DFT results

r²SCAN+rVV10 predicts that tetragonal (P42/nmc) ZrO2 with Er on 18.8% of the cation sites and compensating vacancies on 4.69% of the O sites (stress-free, one quasi-random Zr26Er6O61 cell) (remark: this method missed its lab check; nearer to cubic than to tetragonal) has a mean static permittivity (at fixed strain) of 32.4, a lowest principal static permittivity (at fixed strain) of 30.2, a middle principal static permittivity (at fixed strain) of 32.8 and a highest principal static permittivity (at fixed strain) of 34.2.